First-principles data

monoclinic hafnium(IV) oxide, Y_Hf-N_O pair, charge -1, spin 1/2, on the O site with 4 Hf at a mean 2.20 Å, about C1 symmetry, nucleus: O with 2 Hf at 2.00 to 2.08 Å and 1 Y at 2.16 Å, 2.67 Å from the atom with the most spin
functional: HSE
remark: this charge is never the stable one
atomic p spin population ρp (PAW sphere): 0.021 electrons